First-principles data

We ran DFT-r2SCAN on the B20 CoSi(001) / 7 atomic planes of Ti-terminated rock-salt TiN(111) / B20 CoSi(001) junction (listed from the bottom up, matched at 5:12:5 surface cells, strained by up to 2.4%, each crystal's close-packed rows turned from the last one's by 7° then 7°) (remark: an idealized interface) and found that its net Bader charge on the lower CoSi per unit interface area is -6.5 e/nm², its Q<sub>Bader</sub>/A of the TiN is 12.9 e/nm² and its net Bader charge per area σ<sub>Bader</sub> of the upper CoSi is -6.5 e/nm².